O vacancy near the nitrided SiO2/Si(001) interface, 4.0 Å from interface 1 in a-SiO2, coordinated by 2 Si | TASK (remark: one site in one model; shallow levels aren't counted) | Fermi-level-independent charge state within the band gap of Si 0.00 e